First-principles data

We ran r²SCAN+rVV10 on SiAsSe in Pnna, #52 and found that its exfoliation energy per unit area is 17.5 meV/Å², its per-atom exfoliation energy is 71 meV/atom, its single-layer ionization energy (IE) is 5.94 eV and its electron affinity E$_{EA}$ of the free-standing monolayer is 3.41 eV.
When BaCaNi in P2$_{1}$/m, #11 is calculated with r²SCAN+rVV10, the exfoliation energy per unit area is 41.6 meV/Å², the per-atom exfoliation energy is 175 meV/atom, the single-layer electronic density of states at the Fermi energy is 0.67 per eV per atom, the monolayer WF is 2.46 eV and the monolayer total magnetic moment is 0.08 μB per formula unit.
When YPSe2S2 in P-1 is calculated with r²SCAN+rVV10, the exfoliation energy per unit area is 14.0 meV/Å², the per-atom exfoliation energy is 51 meV/atom, the single-layer ionization energy (IE) is 6.46 eV and the electron affinity E$_{EA}$ of the free-standing monolayer is 4.42 eV.
We ran r²SCAN+rVV10 on TaSe5 in Cmcm and found that its exfoliation energy per unit area is 17.6 meV/Å², its per-atom exfoliation energy is 65 meV/atom, its single-layer electronic density of states at the Fermi energy is 0.21 per eV per atom, its monolayer WF is 4.38 eV and its out-of-plane distance between a layer's outermost nuclei is 4.62 angstrom.
When HfZr3Se8 in R-3m is calculated with r²SCAN+rVV10, the exfoliation energy per unit area is 16.6 meV/Å², the per-atom exfoliation energy is 68 meV/atom, the exfoliation energy from a more stable stacking is 18.9 meV/Å² and the single-layer ionization energy (IE) is 5.96 eV.
When CrVS$_{4}$ in C2, #5 is calculated with r²SCAN+rVV10, the exfoliation energy per unit area is 20.7 meV/Å², the per-atom exfoliation energy is 65 meV/atom, the exfoliation energy from a more stable stacking is 22.7 meV/Å² and the single-layer ionization energy (IE) is 6.25 eV.
When Rb(NH$_{3}$)$_{2}$Se in C2/c, #15 is calculated with r²SCAN+rVV10, the exfoliation energy per unit area is 12.1 meV/Å², the per-atom exfoliation energy is 17 meV/atom, the monolayer WF is 2.00 eV, the out-of-plane distance between a layer's outermost nuclei is 7.89 angstrom and the stacking period per layer in the parent crystal is 9.54 angstrom.
We ran r²SCAN+rVV10 on CuAuBi in P$\bar{3}$m1, #164 and found that its exfoliation energy per unit area is 62.3 meV/Å², its per-atom exfoliation energy is 150 meV/atom, its single-layer electronic density of states at the Fermi energy is 0.40 per eV per atom, its monolayer WF is 3.92 eV and its out-of-plane distance between a layer's outermost nuclei is 5.54 angstrom.
We ran r²SCAN+rVV10 on Ba$_{8}$Pd$_{3}$Cu in R$\bar{3}$m, #166 and found that its exfoliation energy per unit area is 32.9 meV/Å², its per-atom exfoliation energy is 202 meV/atom, its single-layer electronic density of states at the Fermi energy is 0.78 per eV per atom, its monolayer WF is 2.53 eV and its monolayer total magnetic moment is 1.3 μB per formula unit.
When ScTe$_{5}$ in Cm, #8 is calculated with r²SCAN+rVV10, the exfoliation energy per unit area is 26.7 meV/Å², the per-atom exfoliation energy is 95 meV/atom, the single-layer electronic density of states at the Fermi energy is 0.22 per eV per atom, the vacuum level shift ΔE$_{vac}$ across the layer is 0.92 eV and the out-of-plane distance between a layer's outermost nuclei is 5.58 angstrom.
When PuPS$_{4}$ in P$\bar{1}$, #2 is calculated with r²SCAN+rVV10, the exfoliation energy per unit area is 14.7 meV/Å², the per-atom exfoliation energy is 52 meV/atom, the single-layer ionization energy (IE) is 5.85 eV and the electron affinity E$_{EA}$ of the free-standing monolayer is 5.10 eV.
When Cs2LiAlP2 in Ibam is calculated with r²SCAN+rVV10 (remark: The free layer's ionisation energy lies outside the usual range, so it may be wrong), the exfoliation energy per unit area is 19.5 meV/Å², the per-atom exfoliation energy is 63 meV/atom, the single-layer ionization energy (IE) is 1.22 eV and the electron affinity E$_{EA}$ of the free-standing monolayer is 0.88 eV.
When C$_{7}$H$_{14}$ClN$_{10}$O$_{6}$Pr in P$\bar{1}$, #2 is calculated with r²SCAN+rVV10 (remark: 4f levels left out), the exfoliation energy per unit area is 33.5 meV/Å², the per-atom exfoliation energy is 38 meV/atom, the exfoliation energy of the unrelaxed monolayer is 44.4 meV/Å² and the single-layer ionization energy (IE) is 6.43 eV.
We ran r²SCAN+rVV10 on FeWTe$_{2}$ in P3m1, #156 and found that its exfoliation energy per unit area is 26.1 meV/Å², its per-atom exfoliation energy is 86 meV/atom, its vacuum level shift ΔE$_{vac}$ across the layer is 0.32 eV and its out-of-plane distance between a layer's outermost nuclei is 3.70 angstrom.
When Sr2PtZn in R3m is calculated with r²SCAN+rVV10, the exfoliation energy per unit area is 41.6 meV/Å², the per-atom exfoliation energy is 174 meV/atom, the single-layer electronic density of states at the Fermi energy is 0.60 per eV per atom, the monolayer WF is 2.76 eV and the out-of-plane distance between a layer's outermost nuclei is 3.86 angstrom.
When MgHgCl$_{4}$ in C2/m, #12 is calculated with r²SCAN+rVV10, the exfoliation energy per unit area is 11.8 meV/Å², the per-atom exfoliation energy is 48 meV/atom, the single-layer ionization energy (IE) is 7.91 eV and the electron affinity E$_{EA}$ of the free-standing monolayer is 4.74 eV.
When C$_{12}$H$_{14}$CaN$_{8}$ in P2$_{1}$/c, #14 is calculated with r²SCAN+rVV10, the exfoliation energy per unit area is 22.0 meV/Å², the per-atom exfoliation energy is 27 meV/atom, the exfoliation energy of the unrelaxed monolayer is 31.4 meV/Å² and the single-layer ionization energy (IE) is 4.81 eV.
We ran r²SCAN+rVV10 on BaRhGe in P4/nmm, #129 and found that its exfoliation energy per unit area is 39.7 meV/Å², its per-atom exfoliation energy is 116 meV/atom, its single-layer electronic density of states at the Fermi energy is 0.72 per eV per atom, its monolayer WF is 2.72 eV and its monolayer total magnetic moment is 0.51 μB per formula unit.
When CoGeTe$_{3}$ in R$\bar{3}$, #148 is calculated with r²SCAN+rVV10, the exfoliation energy per unit area is 19.8 meV/Å², the per-atom exfoliation energy is 76 meV/atom and the single-layer ionization energy (IE) is 4.97 eV.
When monoclinic Ba6AuN2 in C2/m is calculated with r²SCAN+rVV10, the exfoliation energy per unit area is 41.6 meV/Å², the per-atom exfoliation energy is 216 meV/atom, the single-layer electronic density of states at the Fermi energy is 0.68 per eV per atom, the monolayer WF is 2.91 eV and the out-of-plane distance between a layer's outermost nuclei is 3.21 angstrom.
When C$_{14}$H$_{16}$MnN$_{2}$O$_{6}$ in P2$_{1}$/c, #14 is calculated with r²SCAN+rVV10, the exfoliation energy per unit area is 17.6 meV/Å², the per-atom exfoliation energy is 16 meV/atom, the single-layer ionization energy (IE) is 3.47 eV, the electron affinity E$_{EA}$ of the free-standing monolayer is 1.82 eV and the monolayer total magnetic moment is 5 μB per formula unit.
When PdVSe$_{4}$ in C2/m, #12 is calculated with r²SCAN+rVV10, the exfoliation energy per unit area is 25.8 meV/Å², the per-atom exfoliation energy is 96 meV/atom, the single-layer electronic density of states at the Fermi energy is 0.29 per eV per atom, the monolayer WF is 5.56 eV and the monolayer total magnetic moment is 1.19 μB per formula unit.
We ran r²SCAN+rVV10 on C$_{10}$H$_{18}$N$_{2}$O$_{6}$Zn$_{2}$ in P2$_{1}$/c, #14 and found that its exfoliation energy per unit area is 42.9 meV/Å², its per-atom exfoliation energy is 47 meV/atom, its exfoliation energy of the unrelaxed monolayer is 55.2 meV/Å², its single-layer ionization energy (IE) is 6.46 eV and its electron affinity E$_{EA}$ of the free-standing monolayer is 2.30 eV.
We ran r²SCAN+rVV10 on PdBrCl in P2$_{1}$/c, #14 and found that its exfoliation energy per unit area is 21.7 meV/Å², its per-atom exfoliation energy is 91 meV/atom, its single-layer ionization energy (IE) is 6.79 eV, its electron affinity E$_{EA}$ of the free-standing monolayer is 5.29 eV and its out-of-plane distance between a layer's outermost nuclei is 5.39 angstrom.